crystal	system	theory	remark	result
Rh$_{2}$P (110)/CdZnTe$_{2}$ (100) [zincblende (110)]	-	r²SCAN+rVV10 with HSE06 band edges	this method failed a lab check: a barrier's change between two metals on one substrate	Schottky barrier Φ$_{n}$ 0.71 eV; Schottky barrier Φ$_{p}$ 0.82 eV
TiB$_{2}$/β-Ga$_{2}$O$_{3}$ (001)	-	r²SCAN with HSE06 band edges	this method failed its lab check	Schottky barrier Φ$_{n}$ 0.34 eV; Schottky barrier Φ$_{p}$ 3.85 eV
Pt(001) on SrHfO3(001) (orthorhombic perovskite structure)	-	r²SCAN+rVV10 with HSE06 band edges	-	Schottky barrier Φ$_{n}$ 2.67 eV
Pd (111)/orthorhombic perovskite-structured LaInO$_{3}$ (100)	-	r²SCAN+rVV10 with HSE06 band edges	-	Schottky barrier Φ$_{n}$ 2.08 eV
Ru(0001) on SrF2(110) (fluorite structure)	-	r²SCAN+rVV10 with HSE06 band edges	-	Schottky barrier Φ$_{n}$ 3.98 eV
VNi$_{2}$/InGaP$_{2}$ (001)	-	r²SCAN with HSE06 band edges	this method failed its lab check	Schottky barrier Φ$_{n}$ 0.86 eV; Schottky barrier Φ$_{p}$ 0.87 eV
Ti$_{5}$Si$_{3}$ (10-10)/TiPtSn (110)	-	r²SCAN+rVV10 with HSE06 band edges	this method failed a lab check: a barrier's change between two metals on one substrate	Schottky barrier Φ$_{n}$ 0.83 eV; Schottky barrier Φ$_{p}$ 0.37 eV
MoP (10-10)/IrP$_{3}$ (110)	-	r²SCAN+rVV10 with HSE06 band edges	this method failed a lab check: a barrier's change between two metals on one substrate	Schottky barrier Φ$_{n}$ 0.98 eV; Schottky barrier Φ$_{p}$ -0.28 eV
VRh$_{3}$/α-Ga$_{2}$O$_{3}$ (11-20)	-	r²SCAN with HSE06 band edges	this method failed its lab check	Schottky barrier Φ$_{n}$ 0.69 eV; Schottky barrier Φ$_{p}$ 3.94 eV
WGe$_{2}$/β-Ga$_{2}$O$_{3}$ (100)	-	r²SCAN with HSE06 band edges	this method failed its lab check	Schottky barrier Φ$_{n}$ 1.65 eV; Schottky barrier Φ$_{p}$ 2.53 eV
Sc$_{3}$Si$_{5}$/Si (001), with Au segregated at the interface	-	r²SCAN with HSE06 band edges	this method failed its lab check	Schottky barrier Φ$_{n}$ 0.06 eV; Schottky barrier Φ$_{p}$ 1.06 eV
Cu (111)/wolframite-structured InTaO$_{4}$ (010)	-	r²SCAN+rVV10 with HSE06 band edges	-	Schottky barrier Φ$_{n}$ 1.95 eV
Ru$_{2}$Si/CdSe (10-10)	-	r²SCAN with HSE06 band edges	this method failed a lab check: a barrier's change between two contacts on one III–V crystal; this method failed a lab check: a barrier's change between two nitrides or other such compounds on Si or Ge	Schottky barrier Φ$_{n}$ 0.13 eV; Schottky barrier Φ$_{p}$ 1.28 eV
AuSn/β-Ga$_{2}$O$_{3}$ (100)	-	r²SCAN with HSE06 band edges	this method failed its lab check	Schottky barrier Φ$_{n}$ 0.58 eV; Schottky barrier Φ$_{p}$ 3.61 eV
NbNi$_{3}$/AlGaSb$_{2}$ (001)	-	r²SCAN with HSE06 band edges	this method failed its lab check	Schottky barrier Φ$_{n}$ 0.56 eV; Schottky barrier Φ$_{p}$ 0.29 eV
Ge_Si substitutional impurity at the TiSi(111)∥Si(001) interface	1.12×10¹⁴ per cm²	DFT-HSE06	an idealized interface; the same calculation in r2SCAN failed its lab check	electron Schottky barrier height 0.50 eV; SBH for holes 0.65 eV
ZrTe$_{2}$/SnS$_{2}$ monolayer contact	-	r²SCAN+rVV10 with HSE06 band edges	this method failed a lab check: a barrier's change between two contacts, against spectra	Schottky barrier Φ$_{n}$ 0.282 eV; Schottky barrier Φ$_{p}$ 2.181 eV
ScPt$_{3}$ (100)/SrGa$_{4}$O$_{7}$ (110)	-	r²SCAN+rVV10 with HSE06 band edges	this method failed a lab check: a barrier's change between two metals on one substrate	Schottky barrier Φ$_{n}$ 0.89 eV; Schottky barrier Φ$_{p}$ 3.49 eV
W/H-terminated diamond (110)	-	r²SCAN with HSE06 band edges	this method failed its lab check	Schottky barrier Φ$_{n}$ 4.89 eV; Schottky barrier Φ$_{p}$ 0.40 eV
Ru (0001)/hexagonal MoTe$_{2}$ (0001)	-	r²SCAN+rVV10 with HSE06 band edges	this method failed a lab check: a barrier's change between two metals on one substrate	Schottky barrier Φ$_{n}$ 0.47 eV; Schottky barrier Φ$_{p}$ 0.74 eV
Ti$_{2}$Ga$_{3}$/SiGe (001)	-	r²SCAN with HSE06 band edges	this method failed its lab check	Schottky barrier Φ$_{n}$ 0.46 eV; Schottky barrier Φ$_{p}$ 0.58 eV
Pm-3m TbHg(110) on P-3m1 HfS2(0001)	-	r²SCAN+rVV10 with HSE06 band edges	this method failed a lab check: a barrier's change between two metals on one substrate; 4f levels left out	Schottky barrier Φ$_{n}$ 0.22 eV; Schottky barrier Φ$_{p}$ 1.63 eV
Mo (110)/zircon-structured YVO$_{4}$ (100)	-	r²SCAN+rVV10 with HSE06 band edges	-	Schottky barrier Φ$_{n}$ 0.35 eV
MgPd/β-Ga$_{2}$O$_{3}$ (001)	-	r²SCAN with HSE06 band edges	this method failed its lab check	Schottky barrier Φ$_{n}$ 0.07 eV; Schottky barrier Φ$_{p}$ 4.11 eV